DFT results

r2SCAN+rVV10 shifted to the HSE06 gap gives C7H6ClNO in P21/c an onset of direct absorption at 1 per μm of 3.99 eV, a calculated onset above band gap of 0.01 eV, an onset of direct absorption at 10 per μm of 4.00 eV, a direct absorption at 589 nm of 0.00 per μm and an efficiency of an ideal solar cell 0.5 μm thick by direct absorption of 0.0 %. r2SCAN shifted to the HSE06 gap predicts that Sr4MgRe2O12 in R-3m has an onset of direct absorption at 1 per μm of 3.34 eV, a calculated onset above band gap of 0.15 eV, an onset of direct absorption at 10 per μm of 3.69 eV, a direct absorption at 589 nm of 0.00 per μm and an efficiency of an ideal solar cell 0.5 μm thick by direct absorption of 1.9 %. r2SCAN shifted to the HSE06 gap predicts that Na2HoErS4 in P2/m (remark: 4f levels left out) has an onset of direct absorption at 1 per μm of 4.07 eV, a calculated onset above band gap of 0.84 eV, an onset of direct absorption at 10 per μm of 4.13 eV, a direct absorption at 589 nm of 0.00 per μm and an efficiency of an ideal solar cell 0.5 μm thick by direct absorption of 0.0 %. r2SCAN+rVV10 shifted to the HSE06 gap gives orthorhombic Lu₂S₂BrCl in #25 an onset of direct absorption at 1 per μm of 4.54 eV, a calculated onset above band gap of 0.71 eV, an onset of direct absorption at 10 per μm of 4.61 eV, a direct absorption at 589 nm of 0.00 per μm and an efficiency of an ideal solar cell 0.5 μm thick by direct absorption of 0.0 %. r2SCAN shifted to the HSE06 gap gives ZrO2 in P4/nbm an onset of direct absorption at 1 per μm of 5.78 eV, a calculated onset above band gap of 0.09 eV, an onset of direct absorption at 10 per μm of 5.92 eV, a direct absorption at 589 nm of 0.00 per μm and an efficiency of an ideal solar cell 0.5 μm thick by direct absorption of 0.0 %. r2SCAN shifted to the HSE06 gap gives orthorhombic Pr₂GaSbO₇ in #74 (remark: 4f levels left out) an onset of direct absorption at 1 per μm of 4.21 eV, a calculated onset above band gap of 0.30 eV, an onset of direct absorption at 10 per μm of 5.26 eV, a direct absorption at 589 nm of 0.00 per μm and an efficiency of an ideal solar cell 0.5 μm thick by direct absorption of 0.0 %. r2SCAN shifted to the HSE06 gap predicts that tetragonal Rb₂NaHfOF₅ in #107 has an onset of direct absorption at 1 per μm of 6.94 eV, a calculated onset above band gap of 0.32 eV, an onset of direct absorption at 10 per μm of 7.97 eV, a direct absorption at 589 nm of 0.00 per μm and an efficiency of an ideal solar cell 0.5 μm thick by direct absorption of 0.0 %. r2SCAN shifted to the HSE06 gap predicts that monoclinic LaEuGe₂O₇ in #5 has an onset of direct absorption at 1 per μm of 3.81 eV, a calculated onset above band gap of 0.06 eV, an onset of direct absorption at 10 per μm of 3.85 eV, a direct absorption at 589 nm of 0.00 per μm and an efficiency of an ideal solar cell 0.5 μm thick by direct absorption of 0.2 %. r2SCAN shifted to the HSE06 gap gives orthorhombic LiGeNbO₅ in #62 an onset of direct absorption at 1 per μm of 5.52 eV, a calculated onset above band gap of 0.26 eV, an onset of direct absorption at 10 per μm of 5.81 eV, a direct absorption at 589 nm of 0.00 per μm and an efficiency of an ideal solar cell 0.5 μm thick by direct absorption of 0.0 %. r2SCAN shifted to the HSE06 gap gives rhombohedral EuCuF₆ in #148 an onset of direct absorption at 1 per μm of 3.95 eV, a calculated onset above band gap of 0.07 eV, an onset of direct absorption at 10 per μm of 4.33 eV, a direct absorption at 589 nm of 0.00 per μm and an efficiency of an ideal solar cell 0.5 μm thick by direct absorption of 0.0 %. r2SCAN+rVV10 shifted to the HSE06 gap gives triclinic C₁₈H₃₄N₄O₁₀U in #2 an onset of direct absorption at 1 per μm of 3.66 eV, a calculated onset above band gap of 0.01 eV, an onset of direct absorption at 10 per μm of 3.76 eV, a direct absorption at 589 nm of 0.00 per μm and an efficiency of an ideal solar cell 0.5 μm thick by direct absorption of 0.7 %. r2SCAN+rVV10 shifted to the HSE06 gap gives trigonal KCaSbCl₆ in #149 an onset of direct absorption at 1 per μm of 4.37 eV, a calculated onset above band gap of 0.00 eV, an onset of direct absorption at 10 per μm of 4.46 eV, a direct absorption at 589 nm of 0.00 per μm and an efficiency of an ideal solar cell 0.5 μm thick by direct absorption of 0.0 %. r2SCAN+rVV10 shifted to the HSE06 gap predicts that triclinic C₃₀H₃₂N₂ in #2 has an onset of direct absorption at 1 per μm of 4.80 eV, a calculated onset above band gap of 0.06 eV, an onset of direct absorption at 10 per μm of 5.42 eV, a direct absorption at 589 nm of 0.00 per μm and an efficiency of an ideal solar cell 0.5 μm thick by direct absorption of 0.0 %. r2SCAN+rVV10 shifted to the HSE06 gap gives orthorhombic (NO₂)RuF₆ in #65 an onset of direct absorption at 1 per μm of 3.86 eV, a calculated onset above band gap of 0.00 eV, an onset of direct absorption at 10 per μm of 3.93 eV, a direct absorption at 589 nm of 0.00 per μm and an efficiency of an ideal solar cell 0.5 μm thick by direct absorption of 0.1 %. r2SCAN shifted to the HSE06 gap predicts that orthorhombic KNb₃O₈ in #59 has an onset of direct absorption at 1 per μm of 4.40 eV, a calculated onset above band gap of 0.29 eV, an onset of direct absorption at 10 per μm of 4.76 eV, a direct absorption at 589 nm of 0.00 per μm and an efficiency of an ideal solar cell 0.5 μm thick by direct absorption of 0.0 %. r2SCAN+rVV10 shifted to the HSE06 gap predicts that orthorhombic TeS₇Cl₂ in #62 has an onset of direct absorption at 1 per μm of 3.05 eV, a calculated onset above band gap of 0.05 eV, an onset of direct absorption at 10 per μm of 3.28 eV, a direct absorption at 589 nm of 0.00 per μm and an efficiency of an ideal solar cell 0.5 μm thick by direct absorption of 4.0 %. r2SCAN shifted to the HSE06 gap predicts that rhombohedral Rb₂AmTe₃O₁₂ in #166 has an onset of direct absorption at 1 per μm of 3.26 eV, a calculated onset above band gap of 0.07 eV, an onset of direct absorption at 10 per μm of 4.51 eV, a direct absorption at 589 nm of 0.00 per μm and an efficiency of an ideal solar cell 0.5 μm thick by direct absorption of 2.2 %. r2SCAN shifted to the HSE06 gap predicts that triclinic AuSiF₆ in #2 has an onset of direct absorption at 1 per μm of 3.25 eV, a calculated onset above band gap of 0.01 eV, an onset of direct absorption at 10 per μm of 5.03 eV, a direct absorption at 589 nm of 0.00 per μm and an efficiency of an ideal solar cell 0.5 μm thick by direct absorption of 0.7 %. r2SCAN+rVV10 shifted to the HSE06 gap predicts that triclinic C₂₀H₁₀CoN₁₂ in #2 has an onset of direct absorption at 1 per μm of 4.05 eV, a calculated onset above band gap of 0.52 eV, an onset of direct absorption at 10 per μm of 4.23 eV, a direct absorption at 589 nm of 0.00 per μm and an efficiency of an ideal solar cell 0.5 μm thick by direct absorption of 0.1 %. r2SCAN shifted to the HSE06 gap predicts that hexagonal MoO₃ in #176 has an onset of direct absorption at 1 per μm of 4.53 eV, a calculated onset above band gap of 0.21 eV, an onset of direct absorption at 10 per μm of 5.03 eV, a direct absorption at 589 nm of 0.00 per μm and an efficiency of an ideal solar cell 0.5 μm thick by direct absorption of 0.0 %. r2SCAN+rVV10 shifted to the HSE06 gap predicts that orthorhombic TlPbI₂Br in #63 has an onset of direct absorption at 1 per μm of 3.20 eV, a calculated onset above band gap of 0.19 eV, an onset of direct absorption at 10 per μm of 3.61 eV, a direct absorption at 589 nm of 0.00 per μm and an efficiency of an ideal solar cell 0.5 μm thick by direct absorption of 3.1 %. r2SCAN shifted to the HSE06 gap gives gamma-BaAlF₅ in #4 an onset of direct absorption at 1 per μm of 9.97 eV, a calculated onset above band gap of 0.17 eV, an onset of direct absorption at 10 per μm of 10.67 eV, a direct absorption at 589 nm of 0.00 per μm and an efficiency of an ideal solar cell 0.5 μm thick by direct absorption of 0.0 %. r2SCAN shifted to the HSE06 gap gives Sr2GaO3Cl in P4/nmm an onset of direct absorption at 1 per μm of 4.75 eV, a calculated onset above band gap of 0.60 eV, an onset of direct absorption at 10 per μm of 5.12 eV, a direct absorption at 589 nm of 0.00 per μm and an efficiency of an ideal solar cell 0.5 μm thick by direct absorption of 0.0 %. r2SCAN shifted to the HSE06 gap predicts that KTP-type RbSc(AsO₄)F has an onset of direct absorption at 1 per μm of 6.57 eV, a calculated onset above band gap of 0.28 eV, an onset of direct absorption at 10 per μm of 7.03 eV, a direct absorption at 589 nm of 0.00 per μm and an efficiency of an ideal solar cell 0.5 μm thick by direct absorption of 0.0 %. r2SCAN shifted to the HSE06 gap gives rhombohedral Li₂AgAlF₆ in #146 an onset of direct absorption at 1 per μm of 6.24 eV, a calculated onset above band gap of 0.86 eV, an onset of direct absorption at 10 per μm of 8.72 eV, a direct absorption at 589 nm of 0.00 per μm and an efficiency of an ideal solar cell 0.5 μm thick by direct absorption of 0.0 %. r2SCAN shifted to the HSE06 gap predicts that Ra4ScWReO12 in R3m has an onset of direct absorption at 1 per μm of 3.45 eV, a calculated onset above band gap of 0.17 eV, an onset of direct absorption at 10 per μm of 3.71 eV, a direct absorption at 589 nm of 0.00 per μm and an efficiency of an ideal solar cell 0.5 μm thick by direct absorption of 1.5 %. r2SCAN shifted to the HSE06 gap+SOC predicts that BaBiAtO6 in P312 has an onset of direct absorption at 1 per μm of 2.97 eV, a calculated onset above band gap of 0.05 eV, an onset of direct absorption at 10 per μm of 3.10 eV, a direct absorption at 589 nm of 0.00 per μm and an efficiency of an ideal solar cell 0.5 μm thick by direct absorption of 4.8 %. r2SCAN+rVV10 shifted to the HSE06 gap gives trigonal Cs₃Mg₂HgCl₉ in #164 an onset of direct absorption at 1 per μm of 3.73 eV, a calculated onset above band gap of 0.35 eV, an onset of direct absorption at 10 per μm of 4.93 eV, a direct absorption at 589 nm of 0.00 per μm and an efficiency of an ideal solar cell 0.5 μm thick by direct absorption of 0.5 %. r2SCAN shifted to the HSE06 gap+SOC predicts that orthorhombic LaBiGeO₅ in #61 has an onset of direct absorption at 1 per μm of 4.69 eV, a calculated onset above band gap of 0.19 eV, an onset of direct absorption at 10 per μm of 4.86 eV, a direct absorption at 589 nm of 0.00 per μm and an efficiency of an ideal solar cell 0.5 μm thick by direct absorption of 0.0 %. r2SCAN shifted to the HSE06 gap predicts that triclinic Ca₂B₈O₁₅ in #2 has an onset of direct absorption at 1 per μm of 3.38 eV, a calculated onset above band gap of 0.01 eV, an onset of direct absorption at 10 per μm of 4.01 eV, a direct absorption at 589 nm of 0.00 per μm and an efficiency of an ideal solar cell 0.5 μm thick by direct absorption of 1.7 %. r2SCAN shifted to the HSE06 gap predicts that trigonal BaPdUO₆ in #163 has an onset of direct absorption at 1 per μm of 2.99 eV, a calculated onset above band gap of 0.02 eV, an onset of direct absorption at 10 per μm of 3.94 eV, a direct absorption at 589 nm of 0.00 per μm and an efficiency of an ideal solar cell 0.5 μm thick by direct absorption of 4.6 %. r2SCAN+rVV10 shifted to the HSE06 gap gives monoclinic C₁₁H₉F₂NO₃ in #4 an onset of direct absorption at 1 per μm of 5.67 eV, a calculated onset above band gap of 0.02 eV, an onset of direct absorption at 10 per μm of 5.69 eV, a direct absorption at 589 nm of 0.00 per μm and an efficiency of an ideal solar cell 0.5 μm thick by direct absorption of 0.0 %.